Simulation summary

- the reaction Mo(CO)2* → Mo(CO)* + CO* on Si-terminated tetragonal MoSi2(112): rev-vdW-DF2 (remark: this method missed its lab check) transition-state energy relative to the adsorbed reactant 1.56 eV
- CH3Br(a) → CH3(a) + Br(a) on the Si-terminated (110) face of Mo3Si: RPBE//rev-vdW-DF2 transition-state energy relative to the adsorbed reactant 1.01 eV, E_a,app (from the gas-phase reactant) 1.00 eV
- the reaction CH2C(O)CHCC(CC)CC* → CH2C(O)CHCC(C)CC* + C* on Ru(10-11): optB88-vdW//rev-vdW-DF2 (remark: the same calculation in rev-vdW-DF2 missed its lab check) transition-state energy relative to the adsorbed reactant 1.05 eV
- reaction W((CH3)3CN)(N(CH3)2)2* → W((CH3)3CN)(N(CH3)2)* + N(CH3)2* on Si-terminated tetragonal WSi2(112): rev-vdW-DF2 (remark: this method missed its lab check; the barrier may be too low, as DFT didn't follow the whole path) transition-state energy relative to the adsorbed reactant 0.15 eV
- loss of one I atom from adsorbed SiI(CH3)3 to the Cu(111) surface, leaving Si(CH3)3* and I*: RPBE//rev-vdW-DF2 (remark: the reactant is unbound in this method, so this means little) transition-state energy relative to the adsorbed reactant 1.00 eV
- the reaction HN(CH3)2* → N(CH3)2* + H* on Al/Co-terminated CoAl(110): RPBE//rev-vdW-DF2 transition-state energy relative to the adsorbed reactant 1.17 eV, E_a,app (from the gas-phase reactant) 0.90 eV
- SiClI3* → SiI3* + Cl* on the Si-terminated C54-TiSi2(111) surface: RPBE//rev-vdW-DF2 (remark: only an estimate, as no saddle converged; the reactant is unbound in this method, so this means little) transition-state energy relative to the adsorbed reactant 0.43 eV
- the reaction CCHC(O)CHCC* → CCHC(O)CHC* + C* on Rh(211): optB88-vdW//rev-vdW-DF2 (remark: the same calculation in rev-vdW-DF2 missed its lab check) transition-state energy relative to the adsorbed reactant 1.10 eV